Calculated properties

Formula  Symmetry  Case  Functional  Remark  Defect formation enthalpy ΔHf [eV]
LaMnAl3  Pm-3m  neutral Al-on-La antisite, 40-atom cell, from the pure elements  PBEsol  -  3.42
Zn3AsBr2I  Pm  neutral Br-on-As antisite, pure-element reservoirs, 28-atom supercell  HSE06  doubtful: it includes the strain energy of another functional's geometry  1.36
sodium copper arsenide Na₂CuAs  Cmcm  neutral vacant copper site (Va_Cu), 32-atom cell, chemical potentials of the pure elements  PBEsol  -  0.95
titanium nickel arsenide TiNi₅As  P4/mmm  neutral vacant titanium site (Va_Ti), 28-atom cell, chemical potentials of the pure elements  N12  doubtful: it includes the strain energy of another functional's geometry  3.15
RhNi4CuAl6  Amm2  neutral Ni-on-Al antisite (next to 6 Al, 6 Ni and 2 Rh), 24-atom cell, from the pure elements  PBEsol  -  1.25
intermetallic VMnNi₁₄  P4/mmm  neutral interstitial boron atom (Bᵢ), 32-atom cell, chemical potentials of the pure elements  N12  doubtful: it includes the strain energy of another functional's geometry  -0.73
intermetallic TaCuAl₂  P4/mmm  neutral antisite aluminum on the copper sublattice (Al_Cu), 32-atom cell, chemical potentials of the pure elements  LDA  doubtful: it includes the strain energy of another functional's geometry  0.05
ordered In₀.₆₂₅Ga₀.₃₇₅P₀.₅As₀.₅  R3m  neutral vacant phosphorus site (Va_P) (site 2 of 4), 48-atom cell, chemical potentials of the pure elements  PET-OMat-S (machine-learned potential)  -  2.52